According to r²SCAN, a Ga atom (neighbours O at 1.81, 1.85 and 1.95 Å; H at 1.55 Å; nearest metal Ga at 2.73 Å; 1.55 Å from the defect) at an O vacancy holding one H (charge +1; as H on metal; the missing O was bonded to 3 Ga; nearest metals Ga at 1.6 Å, Ga at 2.0 Å, Ga at 3.0 Å, Ga at 3.1 Å and Zn at 3.3 Å) in amorphous Ga-Zn oxide (Ga:Zn = 5:1) (remark: such values missed their lab check; a learned potential made the glass; includes a lasting rearrangement of the glass) has a C_Q(⁷¹Ga) of 31.0 MHz and an asymmetry parameter η of the electric field gradient tensor of 0.83.
According to LAK on r2SCAN geometries, a Ga atom (bonded to 5 O; 2.76 Å from the defect) at interstitial H (charge -1; as a hydroxyl; nearest metals Ga at 2.6 Å, Ga at 2.6 Å, Ga at 2.7 Å, Ga at 2.8 Å and Ga at 3.0 Å) in amorphous In-Ga-O with In:Ga = 1:5 (remark: such values missed their lab check; a learned potential made the glass; metals trap two of the electrons, and in HSE06 such forms are almost never as stable as charge +1; includes a lasting rearrangement of the glass) has a C_Q(⁷¹Ga) of -16.4 MHz.
At the LAK on r2SCAN geometries level, a Ga atom (bonded to 4 O; 2.94 Å from the defect) at interstitial H (charge -1; as a hydroxyl; nearest metals Zn at 2.3 Å, Ga at 2.4 Å, Zn at 2.9 Å, Ga at 2.9 Å and Ga at 3.1 Å) in amorphous Ga-Zn-O with Ga:Zn = 2:1 (remark: such values missed their lab check; a learned potential made the glass; metals trap two of the electrons; includes a lasting rearrangement of the glass) shows a C_Q(⁷¹Ga) of 13.7 MHz.
At the r²SCAN level, a Ga atom (bonded to 4 O; 2.47 Å from the defect) at interstitial H (charge -1; as a hydroxyl; nearest metals Ga at 2.4 Å, Ga at 2.4 Å, Ga at 2.5 Å, Ga at 2.7 Å and In at 2.9 Å) in amorphous In-Ga oxide (In:Ga = 1:2) (remark: such values missed their lab check; a learned potential made the glass; metals trap two of the electrons, and in HSE06 such forms are almost never as stable as charge +1; includes a lasting rearrangement of the glass) shows a C_Q(⁷¹Ga) of -11.2 MHz and an asymmetry parameter η of the electric field gradient tensor of 0.81.
At the r²SCAN level, a Ga atom (bonded to 5 O; 3.50 Å from the defect) at interstitial H (charge -1; as H on metal; nearest metals Ga at 1.6 Å, Ga at 2.8 Å, Ga at 2.9 Å, Ga at 3.0 Å and Ga at 3.2 Å) in Ga2O3 with an amorphous structure (remark: such values missed their lab check; a learned potential made the glass; usually not the lowest form at this charge) shows a C_Q(⁷¹Ga) of 12.4 MHz and an asymmetry parameter η of the electric field gradient tensor of 0.68.
According to r²SCAN, a Ga atom (with a share of the trapped electrons; neighbours O at 1.83, 1.91 and 1.97 Å; nearest metal Zn at 2.34 Å; 4.07 Å from the defect) at interstitial H (charge -1; as a hydroxyl; nearest metals Zn at 2.2 Å, Zn at 2.3 Å, Zn at 2.4 Å, Zn at 2.5 Å and Zn at 2.8 Å) in amorphous Ga-Zn-O with Ga:Zn = 1:1 (remark: such values missed their lab check; a learned potential made the glass; metals trap two of the electrons; includes a lasting rearrangement of the glass; the sign means little, as η is near 1) has a C_Q(⁷¹Ga) of -30.0 MHz and an asymmetry parameter η of the electric field gradient tensor of 0.97.